Simulation summary

DFT-r2SCAN run on monoclinic ordered Cs0.5Li1.5Te in C2/m finished: shear modulus = 11 GPa, Young's modulus = 27 GPa
DFT-r2SCAN run on trigonal La3Ga5SiO14 in P3 finished: shear modulus = 46 GPa, Young's modulus = 118 GPa
DFT-r2SCAN run on cubic GdPt3 in Pm-3m finished: shear modulus = 71 GPa, Young's modulus = 189 GPa
DFT-r2SCAN run on tetragonal PrMgSn in I4/mmm finished: shear modulus = 39 GPa, Young's modulus = 96 GPa
DFT-r2SCAN run on ZrTi2N4 in Cmcm finished: shear modulus = 167 GPa, Young's modulus = 413 GPa
r2SCAN+rVV10 run on rhombohedral Ti8O13 in R-3 finished: shear modulus = 83 GPa, Young's modulus = 217 GPa
r2SCAN+rVV10 run on anti-Ruddlesden–Popper Ca4As2O finished: shear modulus = 47 GPa, Young's modulus = 113 GPa
DFT-r2SCAN run on monoclinic Gd2W2O9 in P21/c finished: shear modulus = 59 GPa, Young's modulus = 153 GPa
DFT-r2SCAN run on tetragonal CaMg2F6 in P42/mnm finished: shear modulus = 41 GPa, Young's modulus = 106 GPa
DFT-r2SCAN run on tetragonal MgRhIn4 in I4/mcm finished: shear modulus = 20 GPa, Young's modulus = 55 GPa
DFT-r2SCAN run on BaW4O12 in Im-3m finished: shear modulus = 142 GPa, Young's modulus = 356 GPa
r2SCAN+rVV10 run on tetragonal RbNaO in P4/nmm finished: shear modulus = 20 GPa, Young's modulus = 51 GPa
DFT-r2SCAN run on tetragonal AgZn2InPo4 in I-42m finished: shear modulus = 14 GPa, Young's modulus = 38 GPa
DFT-r2SCAN run on pyrite-type NiS2 in Pa-3 finished: shear modulus = 70 GPa, Young's modulus = 168 GPa
r2SCAN+U run on monoclinic Zn3In2Te6 in C2 finished: shear modulus = 19 GPa, Young's modulus = 48 GPa
DFT-r2SCAN run on tetragonal ScNbGe in P4/nmm finished: shear modulus = 45 GPa, Young's modulus = 120 GPa
DFT-r2SCAN run on orthorhombic Ti3AlO in Cmcm finished: shear modulus = 38 GPa, Young's modulus = 106 GPa
r2SCAN+rVV10 run on monoclinic K2CN2 in C2/m finished: shear modulus = 15 GPa, Young's modulus = 39 GPa
r2SCAN+U run on tetragonal Sr5Cu2O8 in I4/mmm finished: shear modulus = 48 GPa, Young's modulus = 125 GPa
r2SCAN+rVV10 run on Ag2MgSiSe4 in I-42m finished: shear modulus = 14 GPa, Young's modulus = 38 GPa
DFT-r2SCAN run on tetragonal Nb5Bi in P42/mmc finished: shear modulus = 71 GPa, Young's modulus = 187 GPa
DFT-r2SCAN run on orthorhombic Y3Ge4 in Cmcm finished: shear modulus = 54 GPa, Young's modulus = 133 GPa
DFT-r2SCAN run on tetragonal Cd6FeO8 in I4/mmm finished: shear modulus = 47 GPa, Young's modulus = 127 GPa
DFT-r2SCAN run on hexagonal HfSn2 in P6222 finished: shear modulus = 63 GPa, Young's modulus = 157 GPa
DFT-r2SCAN run on orthorhombic BaBi2O5 in Cmcm finished: shear modulus = 26 GPa, Young's modulus = 73 GPa
r2SCAN+rVV10 run on CaPt3Ge in P4/nmm finished: shear modulus = 62 GPa, Young's modulus = 165 GPa
DFT-r2SCAN run on tetragonal Sc4HfN4 in I4/m finished: shear modulus = 127 GPa, Young's modulus = 308 GPa
DFT-r2SCAN run on rhombohedral ZrNb2C2 in R-3m finished: shear modulus = 133 GPa, Young's modulus = 333 GPa
r2SCAN+rVV10 run on orthorhombic NaGaO2 in Pna21 finished: shear modulus = 33 GPa, Young's modulus = 88 GPa
DFT-r2SCAN run on tetragonal PbLa4Te3 in I4/mmm finished: shear modulus = 29 GPa, Young's modulus = 74 GPa
r2SCAN+rVV10 run on tetragonal Ta3B2 in P4/mbm finished: shear modulus = 203 GPa, Young's modulus = 489 GPa
r2SCAN+rVV10 run on rhombohedral RbCd4P3 in R-3m finished: shear modulus = 26 GPa, Young's modulus = 65 GPa